{"compound": "HfZrS6", "space_group": "Pm, No. 6", "method": "r2SCAN+D3(BJ)", "mean atomic volume [Å³/atom]": 20.5}
{"compound": "Rb3PtO4", "space_group": "I4/mmm, No. 139", "system": "V_Rb^0 defect (8-fold site), 32-atom supercell, elemental reference states", "method": "r2SCAN+rVV10", "formation energy E_f [eV]": 3.80}
{"compound": "La3Cu8Zn", "space_group": "P3m1, No. 156", "system": "V_La^0 defect (next to 12 Cu and 4 La), 36-atom supercell, elemental reference states", "method": "r2SCAN+SOC", "remark": "doubtful: it includes the strain energy of another functional's geometry", "formation energy E_f [eV]": 0.55}
{"compound": "Ti6IrGe2", "space_group": "P-62m, No. 189", "system": "V_Ti^0 defect (13-fold site), 27-atom supercell, elemental reference states", "method": "r²SCAN", "formation energy E_f [eV]": 2.95}
{"compound": "PuOsB4", "space_group": "Cmmm, No. 65", "system": "(010) face, 4.7 Å thick film", "method": "optPBE-vdW", "remark": "not the ground state", "DOS within ~0.2 eV of EF [states/eV per atom]": 1.286, "spin polarization near the Fermi level [%]": 74.74, "highest spin magnetic moment among all atomic sites [μ_B]": 4.644}
{"compound": "C54-TiSi2", "method": "vdW-DF2", "calculated E_gap [eV]": 0.00, "experiment": "band gap = 0 eV (face-centred orthorhombic, a metal, no gap)"}
{"compound": "Zr3TiTe8", "space_group": "R-3m, No. 166", "method": "rVV10", "mean atomic volume [Å³/atom]": 31.5}
{"compound": "CaAl2Te4", "space_group": "I422, No. 97", "system": "(100) face, 16.0 Å thick film", "method": "sX-LDA", "calculated smallest direct gap [eV]": 1.961}